DFT results

- Sc4In2GaAlN8 [Cm, monoclinic], uniaxial strain ε = +4.5% along [010]: DFT (LDA) me* 0.43 mₑ
- CdTe: MS2 me* 0.08 mₑ [lab value: electron mass = 0.1 m_e (zincblende)]
- cubic Na2WO4, uniaxial strain ε = -3% along [111]: DFT (LDA) me* 0.52 mₑ
- w-BN [P63mc], +1.6% biaxial strain in the (11-20) plane: DFT-PBEsol me* 0.42 mₑ
- SrPbZrTiO6 [Pmm2, orthorhombic], uniaxial strain ε = +1.5% along [001]: DFT-PBE (remark: doubtful) me* 0.85 mₑ
- Ga5P4As [Imm2]: optB88-vdW me* 0.07 mₑ
- LuBaPI2 [P-6m2], at 6 GPa: r2SCAN+rVV10 me* 1.21 mₑ
- cubic Li3Bi, (001) plane strained biaxially by +1.2%: DFT-PBE me* 0.36 mₑ
- H2SeO4 [P2_12_12_1, orthorhombic], uniaxial strain ε = +1% along [010]: r2SCAN+rVV10 me* 0.61 mₑ
- NaLiBi2O6 [R3, rhombohedral]: vdW-DF me* 0.54 mₑ
- LuGa2AlO6 [R3]: DFT-r2SCAN me* 0.34 mₑ
- In2GaYN4 [Pm, monoclinic]: DFT (LDA) me* 0.12 mₑ
- 21R-SiC [R3m, rhombohedral]: PBE+D3(BJ) me* 0.52 mₑ [lab value: SiC (α, wurtzite, P63mc): electron mass = 0.6 m_e]
- LaPb2TaO6 [C2/m, monoclinic], (001) plane strained biaxially by -1.2%: DFT-r2SCAN me* 0.38 mₑ
- La2YLuO6 [P3m1]: revPBE me* 1.81 mₑ
- Sc4InN5 [Immm, orthorhombic], uniaxial strain ε = +2.4% along [001]: DFT-PBEsol me* 0.30 mₑ
- YSc3GaN5 [R3m, rhombohedral]: DFT-PBEsol (remark: doubtful: the gap is so narrow that the bands may be inverted) me* 0.27 mₑ
- Pb2HfTiO6 [I4mm, tetragonal]: RPBE me* 0.91 mₑ
- Zn2As2O7 [C2/m]: DFT-PBE me* 0.27 mₑ
- Li3TaO4 [Pmn2_1, orthorhombic], uniaxial strain ε = +1% along [001]: DFT-r2SCAN me* 0.69 mₑ
- Na2GeO3 [Cmc21], -1.5% biaxial strain in the (001) plane: DFT-PBEsol me* 0.42 mₑ
- SrCaO2 [P-6m2, hexagonal]: DFT-PBE (remark: doubtful) me* 0.80 mₑ
- SrCd4S5 [R-3m], at 3 GPa: DFT-PBEsol me* 0.26 mₑ
- MgZn5O6 [Cm, monoclinic], (001) plane strained biaxially by -1.2%: DFT-PBE me* 0.19 mₑ